AlZnTa4N2 (#187) by HSEsol → theoretical electronic band gap 0.00 eV
InAlP2 (I-42d), +3% biaxial strain in the (001) plane, other dimensions held by HISS+SOC (remark: without LO-TO splitting) → top zone-centre optical mode 414 cm⁻¹
BeAg2I3Br (Cm) by DFT (r2SCAN) → mass density 4.769 g/cm³, ⟨d_NN⟩ 2.459 Å, lattice constant a 9.295 Å, unit cell dimension b 8.980 Å, unit-cell parameter c 7.247 Å, ∠(a, c) of the conventional cell 127.9 °
ordered Ga0.2Al0.8P (#82), +1.6% equibiaxial strain in (001) by DFT (PBEsol) → theoretical E_g^dir 2.104 eV